Calculated properties

1. tetragonal KSn2I5 in I4/mcm: r2SCAN+rVV10 volume 37.7 Å³ per atom